formula & symmetry & theory & mean electron effective mass [m_e] \\
\hline
Pt₂GeO₆ & No. 12 & rVV10 & 0.88 \\
MgZn₅S₂Se₄ & No. 8 & optB86b-vdW & 0.13 \\